DFT results

Crystal & Symmetry & System & Method & Remark & Result \\
\hline
orthorhombic rubidium cadmium oxide (Rb$_2$CdO$_2$) & No. 60 & (001) facet, 6.3 Å film & DFT (r2SCAN) & - & mean distance to the nearest neighbour 2.411 Å; distance between the film's outermost nuclei 5.220 Å; shortest distance between two atoms 2.155 Å \\
orthorhombic copper indium sulfide (CuInS$_2$) & No. 33 & (010) facet, 3.9 Å film & hybrid DFT (HSE06) & - & mean distance to the nearest neighbour 2.303 Å; distance between the film's outermost nuclei 2.523 Å; shortest distance between two atoms 2.234 Å \\
monoclinic HgZn$_2$SSe$_2$ & No. 8 & (010) facet, 4.0 Å film & hybrid DFT (HSE06) & - & mean distance to the nearest neighbour 2.350 Å; distance between the film's outermost nuclei 2.526 Å; shortest distance between two atoms 2.255 Å \\
corundum-type Ti2O3 & R-3c & (11-20) surface, 7.6 Å film & DFT (r2SCAN) & - & mean distance to the nearest neighbour 1.947 Å; distance between the film's outermost nuclei 6.824 Å; shortest distance between two atoms 1.848 Å \\
FeSO4 & Pmn21 & (100) surface, 5.9 Å film & hybrid DFT (HSE06) & not the ground state & mean distance to the nearest neighbour 1.559 Å; distance between the film's outermost nuclei 5.188 Å; shortest distance between two atoms 1.457 Å \\
rhombohedral V$_3$Cr$_4$ intermetallic & No. 160 & (11$\bar{2}$0) facet, 6.1 Å film & DFT (r2SCAN) & - & mean distance to the nearest neighbour 2.420 Å; distance between the film's outermost nuclei 4.141 Å; shortest distance between two atoms 2.377 Å \\
hafnium tin oxide (HfSnO$_4$) & - & thin (001)-oriented layer, about 10 Å thick (on the ordered crystal's own axes), with S for the outermost O & DFT (PBEsol) & - & mean distance to the nearest neighbour 2.110 Å; height between the outermost atoms 10.76 Å; distance from a replaced site to the nearest atom of the rest of the film 2.427 Å \\
tetragonal Ti$_5$Mn$_4$Cu intermetallic & No. 123 & (101) facet, 11.6 Å film & DFT (r2SCAN) & doubtful & mean distance to the nearest neighbour 2.583 Å; distance between the film's outermost nuclei 11.74 Å; shortest distance between two atoms 2.433 Å \\